Calculated properties

PBEsol on HSE06 geometries gives Ta on Hf's site in HfZrO4 (Pc) (polar orthorhombic phase, Hf and Zr in alternate (001) planes, charge -1, spin 1, about C1 symmetry, nucleus: Hf with 7 O at 2.05 to 2.27 Å, 3.53 Å from the atom with the most spin) a Voronoi spin population of the atom of 0.009 electrons.

HSE gives Si on C's site next to interstitial F in 4H-SiC (P63mc) (4H polytype, charge 0, spin 1/2, on the hexagonal site of C, about Cs symmetry, nucleus: F with 4 Si at 1.90 to 2.07 Å, part of the defect, 1.9 Å from the atom with the most spin) (remark: this charge is never the stable one) a Voronoi spin population of the atom of 0.073 electrons, a s-orbital spin population in the atom's PAW sphere of 0.004 electrons and a p contribution to the site's PAW-sphere spin magnetisation of 0.063 electrons.

DD-PBE0 on HSE06 geometries gives W incorporated on the Hf sublattice paired with a Hf monovacancy in monoclinic HfO2 (P21/c, No. 14) (charge -1, spin 1/2, about C1 symmetry, nucleus: W with 7 O at 1.75 to 2.30 Å, part of the defect, 3.67 Å from the atom with the most spin) (remark: this charge is never the stable one) a Voronoi spin population of the atom of 0.000 electrons.